Simulation summary

Si dangling bond back-bonded to three Si atoms near the HfSiO4/Si(001) interface, 0.6 Å into the Si from interface 1, the upper (001) face of Si against HfSiO4, total charge 0, reaction: Si-H + HF → Si-F + H2 | RPBE (remark: one path at one site in one model; not checked against measurements) | energy of the initial state relative to the neutral passivated site alone and HF in the gas: 0.19 eV | energy of the transition state relative to the neutral passivated site alone and HF in the gas: 1.30 eV | energy of the final state relative to the neutral passivated site alone and HF in the gas: -0.09 eV | reaction energy from separated reactants to separated products: -0.57 eV